Computed values

Ba2SrTi2O7 (space group I4/mmm) | DD-RSH-CAM with spin-orbit coupling | calculated band gap: 4.6 eV